At the r2SCAN level, PtPb3 (space group Cmcm, #63) shows a computed band gap of 0.00 eV. According to r²SCAN, GaAs with 43% AlAs, doped with 10^18.4 cm⁻³ Zn, grown at 900 °C with anion share 0.55 has a log10 of the holes per cm³ of 18.18, an acceptor level of 0.0488 eV and a supersaturation of -0.974 eV.